First-principles data

hafnium iridium silicide (Hf2IrSi2) (#12), substitutional Zn impurity at the Si site, on 1 of 12 sublattice sites / HSE06 / substitution energy 1.2 eV
Ba2Sr2Ca3 (R-3m), neutral Sr-on-Ca antisite (next to 2 Ba and 6 Sr), 28-atom cell / optB88-vdW / N(E) within ~0.4 eV of E_F 1.378 states/eV per atom
scandium platinum aluminum germanide (Sc2Pt4AlGe) (#38), (010) surface plane, 5.3 Å slab / r2SCAN / N(E) within ~0.2 eV of E_F 0.507 states/eV per atom
rubidium niobium chloride (RbNbCl6) (#166), substitutional S impurity at the Cl site, on 1 of 24 sublattice sites / r2SCAN / computed largest energy gap near the Fermi level 0.966 eV / computed HOMO-LUMO gap 0.778 eV
calcium cobalt phosphide (CaCo2P2) (#129) / PBEsol+SOC / N(E) within ~0.2 eV of E_F 0.584 states/eV per atom
HfZr2STe5 (#8), 2D sheet, 1-layer / optB88-vdW (remark: doubtful: it includes the strain energy of another functional's geometry) / E_f -1.0 eV atom⁻¹
scandium bismuth sulfide (Sc4BiS2) (#11), neutral missing Sc atom (4-fold site), 28-atom supercell, referenced to the pure elements / PBEsol / formation enthalpy 2.0 eV
Sr2Rh5Zn5 (Pmmm), neutral Sr vacancy (next to 12 Rh and 6 Zn), 24-atom cell, from the pure elements / PBEsol / formation enthalpy 3.7 eV
La-Pt compound La3Pt2 (#148), neutral missing La atom (5-fold site), 30-atom supercell / HSE06 (remark: doubtful: a label or description may not fit the structure that was computed) / N(E) within ~0.4 eV of E_F 0.724 states/eV per atom
tin zirconium selenide (Sn2Zr3Se8) (#12) / HISS / m_e* 0.43 m_0
Pd-Au-Ag compound Pd3Au3Ag (#176) / r2SCAN (remark: doubtful: the average over energy may be far from the value at the Fermi level itself, and can even change the other way) / N(E) within ~0.4 eV of E_F 0.637 states/eV per atom
copper titanium zirconium sulfide (CuTiZrS4) (#74), neutral missing Cu atom, 28-atom supercell / HISS / N(E) within ~0.4 eV of E_F 0.288 states/eV per atom
rubidium potassium manganese fluoride (RbK2Mn2F7) (#139), substitutional Ga impurity at the Mn site, on 1 of 4 sublattice sites / r2SCAN (remark: not the ground state; doubtful) / substitution energy 2.5 eV
hafnium platinum sulfide (Hf3PtS8), neutral missing Hf atom (site 1 of 2) in a sheet, 36-atom supercell, referenced to the pure elements / LDA (remark: doubtful: it includes the strain energy of another functional's geometry) / formation enthalpy 9.5 eV
Y8Bi2Te3S3 (#12) / optB88-vdW (remark: doubtful: it includes the strain energy of another functional's geometry) / E_mix (ref. Y4BiTe3 and Y4BiS3, both Cmmm) 64.71 meV/atom
niobium molybdenum silicide (NbMoSi) (#189), substitutional Mn impurity at the Mo site, 16.7% Mn doping / rSCAN / N(E) within ~0.4 eV of E_F 0.381 states/eV per atom
Ca3Pd7Ag2 (C2/m), neutral Ag vacancy, 36-atom cell / PBEsol (remark: doubtful: it relaxed to a cell whose proportions differ from the given one's by over 8%) / N(E) within ~0.4 eV of E_F 0.489 states/eV per atom
RhCu3Al6 (P3m1), Sn substituting for Al (site 1 of 6), 1 in 18 / r2SCAN / substitution energy 1.0 eV
HfTiV2O8 (Cmmm), (010) surface, 9.9 Å film / HSE06 (remark: doubtful: it includes the strain energy of another functional's geometry) / surface energy γ 0.8 J/m2
Mg-Y-Pt compound MgYPt2 (#123), (110) surface plane, 9.8 Å slab / BLYP / work function 3.0 eV
HfZrS4, neutral S vacancy (next to 1 Hf and 2 Zr) in a sheet, 24-atom cell / r2SCAN / thickness excluding van der Waals radii 3.134 angstrom / mean radial displacement of the defect's first coordination shell (positive outward) 0.389 angstrom / maximum host-atom displacement 0.394 angstrom
Ga2Al3AsSb4 (Cm), (010) surface, 6.4 Å film / r²SCAN+D3(BJ)-ATM / ionization potential (IP) 5.1 eV
Ta-W-Mo compound Ta4W2Mo3 (#164), (10-10) surface plane, 15.6 Å slab / r2SCAN / computed bandgap energy 0.0 eV
cesium ruthenium oxide (Cs4RuO4) (#87), (001) surface plane, 5.9 Å slab / HSEsol (remark: not the ground state) / computed bandgap energy 2.0 eV
Ba6PtNi (P-31c), (10-10) surface, 13.2 Å film / N12 / work function 2.1 eV
barium strontium telluride (BaSrTe2) (#123) / MS0 / E_f -1.9 eV atom⁻¹
Pt2Al (Pnma), Sn substituting for Pt (site 1 of 2), 1 in 16 / r²SCAN+rVV10 / N(E) within ~0.4 eV of E_F 0.284 states/eV per atom
Sr-Pd-Zn compound Sr2Pd2Zn3 (#12), neutral interstitial B atom, 28-atom supercell / HSE06 / N(E) within ~0.4 eV of E_F 0.355 states/eV per atom
Ca-Mg-Sc compound CaMg5Sc4 (#123), neutral missing Sc atom (next to 8 Mg and 6 Sc), 40-atom supercell / BEEF-vdW / N(E) within ~0.4 eV of E_F 1.106 states/eV per atom
La5Ga4Al (P4/mmm), (101) surface, 7.3 Å film / PBEsol / surface energy γ 1.1 J/m2
HfZr3C2N2 (#25) / r2SCAN / unit cell dimension a 3.279 angstrom / unit-cell parameter b 4.620 angstrom / unit-cell edge length c 6.570 angstrom
sodium ruthenium bismuth oxide (NaRuBi2O6) (#14), (001) surface plane, 8.0 Å slab / r2SCAN (remark: not the ground state) / surface energy γ 0.8 J/m2